Calculated properties

Q: What does PBEsol give for a silver adatom on iridium (110)?
A: The d_min(adatom–Ir) at the lowest-energy adsorption site is 2.73 Å, the adatom height at the lowest-energy site, relative to the outermost atom of the clean surface is 1.47 Å, the net Bader charge at the lowest-energy adsorption site is 0.11 e and the magnitude of the adatom's Hirshfeld magnetic moment (spin only) at the lowest-energy site is 0.00 μ_B.